With OFR2, we obtain for intermetallic RhCoNiAl₃ in P3m1, #156 an electronic density of states near the Fermi level (within about 0.2 eV) of 0.382 states/eV per atom, a spin polarization near the Fermi level of 19.29 % and a maximum spin magnetic moment on a single atom of 0.814 μ_B.
With HSE, we obtain for the (100) surface of intermetallic Fe₄Pt₂Pd₂Ni in C2/m, #12 (5.4 Å slab) an electronic density of states near the Fermi level (within about 0.2 eV) of 0.402 states/eV per atom, a spin polarization near the Fermi level of -41.91 % and a maximum spin magnetic moment on a single atom of 3.537 μ_B.
Calculations on the (100) surface of intermetallic ZrIrPtZn in I4̄m2, #119 (10.2 Å slab) with BLYP yield an electronic density of states near the Fermi level (within about 0.2 eV) of 0.602 states/eV per atom.
Calculations on CaNiSb₂ (calcium nickel antimonide) in P4/nmm, #129 with r²SCAN (remark: doubtful) yield an electronic density of states near the Fermi level (within about 0.2 eV) of 0.497 states/eV per atom.
Calculations on the (112̄0) surface of CuTiGe (copper titanium germanide) in P6₃mc, #186 (6.1 Å slab) with r²SCAN yield an electronic density of states near the Fermi level (within about 0.2 eV) of 0.738 states/eV per atom.
Calculations on the (110) surface of intermetallic Mg₄Sc₃Ag in P4/mmm, #123 (4.9 Å slab) with HISS yield an electronic density of states near the Fermi level (within about 0.2 eV) of 0.901 states/eV per atom.
Calculations on the (100) surface of Zr2Zn3 in P4/mbm (12.9 Å film) with v2-sregTM yield an electronic density of states near the Fermi level (within about 0.2 eV) of 0.597 states/eV per atom.
Calculations on the (110) surface of ordered Ta₀.₅Nb₀.₅W in Fm3̄m, #225 (11.3 Å slab) with r²SCAN yield an electronic density of states near the Fermi level (within about 0.2 eV) of 0.770 states/eV per atom.
With r²SCAN+SOC, we obtain for the (110) surface of In₂GeSTe₂ in I4mm, #107 (5.9 Å slab) (remark: doubtful) an electronic density of states near the Fermi level (within about 0.2 eV) of 0.352 states/eV per atom.
With HISS, we obtain for the (10-10) surface of BaMo3Se3 in P63/m (7.7 Å film) an electronic density of states near the Fermi level (within about 0.2 eV) of 0.207 states/eV per atom.
With r²SCAN+SOC, we obtain for the (11-20) surface of BaPt2In in P63/mmc (11.6 Å film) (remark: doubtful) an electronic density of states near the Fermi level (within about 0.2 eV) of 0.519 states/eV per atom.
With HSE, we obtain for the (001) surface of intermetallic V₄Rh in C2/m, #12 (15.7 Å slab) an electronic density of states near the Fermi level (within about 0.2 eV) of 0.674 states/eV per atom.